Simulation summary

According to r²SCAN, CrNiAs2 in P-3m1 has a net magnetic moment μ of 0.0 μ_B/atom.
At the r2SCAN+rVV10 level, Sb3AsO6 in R-3m, No. 166 shows a net magnetic moment μ of 0.0 μ_B/atom.
At the r²SCAN level, PbLa3Pd3AuO10 in Pm shows a net magnetic moment μ of 0.0 μ_B/atom.
At the r²SCAN level, BeCr2S4 in Fd-3m, No. 227 shows a net magnetic moment μ of 0.0 μ_B/atom.